DFT results

Compound; Space group; System; Functional; Remark; Surface energy [J/m²]
ScTaO4 (scandium tantalate); I41md, #109; (110) slab, 9.5-Å-thick slab; GGA-PBE; doubtful: it includes the strain energy of another functional's geometry; 0.93
WC-type niobium nitride; -; (11-20) slab, 5.9-Å-thick slab; r²SCAN; doubtful: it includes the strain energy of another functional's geometry; 3.10